Calculated properties

[WO(H2PO4)2(OH)2(H2O)] species in an aqueous medium, octahedral, singlet, ligand bound by 2 phosphoryl O, protonated at phosphoryl O ×4; ligand, in any protonation state: phosphate | ωB97M-V/SMD//B3LYP-D4 with 12 explicit outer waters | total IAO charge on the outer water molecules 0.38 e
aqueous [MoO3(C9H6NO)(OH)]²⁻, octahedral, singlet, ligand bound by 1 phenolic O and 1 ring N; ligand, in any protonation state: 8-hydroxyquinolinate | ωB97M-V/SMD//B3LYP-D4 with 12 explicit outer waters | total IAO charge on the outer water molecules -0.62 e
[Fe(C2H2O2S)(H2O)4]+ in aqueous media, octahedral, sextet, ligand bound by 1 carboxyl O and 1 thiol S; ligand, in any protonation state: thioglycolate | ωB97M-V/SMD//B3LYP-D4 with 12 explicit outer waters (remark: a ligand is largely a radical, so the oxidation state is only formal) | total IAO charge on the outer water molecules 0.50 e
aqueous [Zn(C2H3N3)(H2O)5]²⁺, octahedral, singlet, ligand bound by 1 ring N, protonated at ring N; ligand, in any protonation state: 1,2,3-triazole | ωB97M-V/SMD//B3LYP-D4 with 12 explicit outer waters | total IAO charge on the outer water molecules 0.51 e
[CrCl2(OH)2(H2O)2]- (solvent: water), geometry: octahedral, multiplicity: 4 | ωB97M-V/SMD//B3LYP-D4 with 12 explicit outer waters | total IAO charge on the outer water molecules -0.20 e
dication [Ce(H2PO4)(H2O)7]²⁺ in water, square antiprismatic, doublet, ligand bound by 1 phosphoryl O, protonated at phosphoryl O ×2; ligand, in any protonation state: phosphate | ωB97M-V/SMD//B3LYP-D4 with 12 explicit outer waters | total IAO charge on the outer water molecules 0.59 e
[Cu(OH)3(H2O)]- (solvent: water), square planar, doublet | ωB97M-V/SMD//B3LYP-D4 with 12 explicit outer waters | total IAO charge on the outer water molecules -0.46 e
[MnF(OH)(H2O)4]+ in aqueous media, spin quintet, in an octahedral ligand field | ωB97M-V/SMD//B3LYP-D4 with 12 explicit outer waters | total IAO charge on the outer water molecules 0.37 e
[Pt(C2H3N3)(OH)(H2O)2]+ in aqueous media, square planar, singlet, ligand bound by 1 ring N, protonated at ring N; ligand, in any protonation state: 1,2,4-triazole | ωB97M-V/SMD//B3LYP-D4 with 12 explicit outer waters | total IAO charge on the outer water molecules 0.23 e
dication [IrCl(H2O)5]²⁺ in water, oct., spin mult. 1 | ωB97M-V/SMD//B3LYP-D4 with 12 explicit outer waters | total IAO charge on the outer water molecules 0.77 e
[Ga(HO2)3(H2O)2] species in an aqueous medium, trigonal bipyramidal, singlet, ligand bound by 3 O, protonated at O ×3; ligand, in any protonation state: peroxide | ωB97M-V/SMD//B3LYP-D4 with 12 explicit outer waters | total IAO charge on the outer water molecules 0.10 e
[CrF(OH)2(H2O)3] species in an aqueous medium, geometry: octahedral, multiplicity: 4 | ωB97M-V/SMD//B3LYP-D4 with 12 explicit outer waters | total IAO charge on the outer water molecules -0.02 e
[Ti(C5H7NO4)(OH)2(H2O)] species in an aqueous medium, octahedral, singlet, ligand bound by 1 amine N and 2 carboxyl O; ligand, in any protonation state: L-glutamate | ωB97M-V/SMD//B3LYP-D4 with 12 explicit outer waters | total IAO charge on the outer water molecules 0.05 e
aqueous [Ti(C6H4O2)2(H2O)2], octahedral, singlet, ligand bound by 4 phenolic O; ligand, in any protonation state: catecholate | ωB97M-V/SMD//B3LYP-D4 with 12 explicit outer waters | total IAO charge on the outer water molecules 0.19 e
[Zn(C2H4NO2)(H2O)4]+ in aqueous media, octahedral, singlet, ligand bound by 1 amine N and 1 carboxyl O; ligand, in any protonation state: glycinate | ωB97M-V/SMD//B3LYP-D4 with 12 explicit outer waters | total IAO charge on the outer water molecules 0.24 e
aqueous [Mn(C2O4)(H2O)4], octahedral, sextet, ligand bound by 2 carboxyl O; ligand, in any protonation state: oxalate | ωB97M-V/SMD//B3LYP-D4 with 12 explicit outer waters | total IAO charge on the outer water molecules 0.08 e